Simulation summary

Task: estimate the r2SCAN result for Rb3AgTe2 (R-3c).
Answer: net moment 0.00 μB/atom

Q: What does PBE give for tetragonal TiW2Cu2 intermetallic (P4/nmm)?
A: The net moment is 0.00 μB/atom.

Q: What does r²SCAN+rVV10 give for tetragonal silver zinc hafnium telluride (Ag2ZnHfTe4) (P-42m)?
A: The net moment is 0.00 μB/atom.

Q: What does r²SCAN+rVV10 give for hexagonal YHTe (P-6m2)?
A: The net moment is 0.00 μB/atom.

Q: What does r²SCAN+rVV10 give for KTi2VO6 (C2/m) (remark: the magnetic order is undecided)?
A: The net moment is 0.20 μB/atom.

Q: What does PBE give for orthorhombic yttrium boride (YB3) (Pbam)?
A: The net moment is 0.00 μB/atom.

Task: estimate the r²SCAN+U result for Cd3Cr2O6 (C2/m) (remark: the magnetic order is undecided).
Answer: net moment 0.55 μB/atom

Q: What does r²SCAN+D4 give for monoclinic CuTeSeCl (P21/c)?
A: The net moment is 0.00 μB/atom.

Q: What does HSEsol give for Cu2SiH2S4 (C2)?
A: The net moment is 0.00 μB/atom.

Task: estimate the r2SCAN result for monoclinic strontium bismuth aluminum oxide (Sr2BiAlO6) (C2/m).
Answer: net moment 0.00 μB/atom

Q: What does r2SCAN give for MnFe2SnS6 (P-3m1)?
A: The net moment is 0.00 μB/atom.

Task: estimate the r2SCAN result for trigonal sodium technetium fluoride (Na2TcF6) (P-3m1).
Answer: net moment 0.00 μB/atom

Q: What does r²SCAN+rVV10 give for monoclinic bismuth triborate (BiB3O6) (C2)?
A: The net moment is 0.00 μB/atom.

Q: What does PBE give for cubic BaGeSi (P213)?
A: The net moment is 0.00 μB/atom.

Task: estimate the r²SCAN+rVV10 result for orthorhombic nickel vanadium telluride (NiVTe2) (Pmna).
Answer: net moment 0.00 μB/atom

Q: What does r2SCAN give for hexagonal Li3SF (P63/mmc)?
A: The net moment is 0.00 μB/atom.

Task: estimate the r²SCAN+rVV10 result for SrCd2I6 (P-3m1).
Answer: net moment 0.00 μB/atom

Q: What does r2SCAN give for triclinic calcium iron oxide (Ca4Fe4O11) (P1)?
A: The net moment is 0.42 μB/atom.

Task: estimate the r²SCAN+rVV10 result for orthorhombic calcium rhodium phosphide (CaRh4P2) (Cmmm).
Answer: net moment 0.00 μB/atom

Q: What does r2SCAN give for orthorhombic nickel oxyhydroxide (NiO(OH)) (Fdd2)?
A: The net moment is 0.25 μB/atom.

Q: What does PBE give for orthorhombic Ni5Ga3 intermetallic (Cmmm)?
A: The net moment is 0.00 μB/atom.

Q: What does r²SCAN+rVV10 give for tetragonal sodium lithium antimonide (Na2LiSb) (P4/nmm)?
A: The net moment is 0.00 μB/atom.

Task: estimate the PBE result for orthorhombic zirconium titanium aluminum silicide (Zr2TiAl3Si4) (Cmmm).
Answer: net moment 0.00 μB/atom

Q: What does r²SCAN+rVV10 give for monoclinic cobalt sulfide (Co4S15) (Pm)?
A: The net moment is 0.00 μB/atom.

Task: estimate the PBE result for rhombohedral zirconium tantalum carbide (ZrTa4C5) (R-3m).
Answer: net moment 0.00 μB/atom

Task: estimate the PBE result for monoclinic La2SbO6B (Pm).
Answer: net moment 0.00 μB/atom

Q: What does vdW-DF-cx give for monoclinic SmO2H2F (Pm) (remark: 4f moments left out)?
A: The net moment is 0.00 μB/atom.

Task: estimate the r²SCAN+rVV10 result for monoclinic potassium scandium indium telluride (KSc2InTe4) (C2/m).
Answer: net moment 0.00 μB/atom

Task: estimate the r²SCAN0 result for cubic HfGeF6 (Fm-3m).
Answer: net moment 0.00 μB/atom

Task: estimate the r²SCAN+U result for triclinic lithium aluminum vanadium oxide (Li5Al3V2O10) (P1).
Answer: net moment 0.00 μB/atom

Q: What does r²SCAN+D4 give for monoclinic C4H4O4Br2 (C2/c)?
A: The net moment is 0.00 μB/atom.

Q: What does PBE give for orthorhombic Sr3AsN (Pnma)?
A: The net moment is 0.00 μB/atom.